Calculated properties

Crystal	Method	Remark	Electron Schottky barrier [eV]	Hole Schottky barrier [eV]
aluminum phosphide (001) covered by gold	r2SCAN with HSE06 band edges	this method failed a lab check: a barrier's change between two contacts on one III–V crystal; this method failed a lab check: a barrier's change between two nitrides or other such compounds on Si or Ge	0.985	1.27